DFT results

When a free-standing (101) film of 2 cation layers cut from tetragonal (P42/nmc) Hf0.5Zr0.5O2 (indexed on a 3.6 × 3.6 × 5.2 Å cell, Hf and Zr in alternate planes, bare) is calculated with one-shot HSE06 on r2SCAN+rVV10 orbitals and geometries (remark: not checked against measurements; the k-mesh can miss a band edge), the electron affinity (from the bulk band edge, face with the higher vacuum level) is 2.37 eV and the electron affinity (from the bulk band edge, face with the lower vacuum level) is 2.33 eV.
When a freestanding (101)-oriented HfO2 thin film 8 cation layers thick, cut from the ferroelectric orthorhombic Pca2_1 phase (polar axis c, with 2 × (OH⁻ added on the positive face and H⁺ added on the negative face) per 36 Å² cell) is calculated with HSE06 on r2SCAN+rVV10 geometries (remark: not checked against measurements; sensitive to the arrangement of H; the k-mesh can miss a band edge), the electron affinity (from the bulk band edge, polarization's positive face) is -0.07 eV and the electron affinity (from the bulk band edge, polarization's negative face) is -0.07 eV.
When a freestanding (011)-oriented ZrO2 thin film 8 cation layers thick, cut from the ferroelectric orthorhombic Pca2_1 phase (polar axis c, in-plane lattice relaxed, with areas as cut, with 1 × (OH⁻ added on the positive face and H⁺ added on the negative face) per 38 Å² cell) is calculated with r2SCAN+rVV10 (remark: not checked against measurements; sensitive to the arrangement of H; the k-mesh can miss a band edge), the electron affinity (from the bulk band edge, polarization's positive face) is 2.77 eV and the electron affinity (from the bulk band edge, polarization's negative face) is 1.92 eV.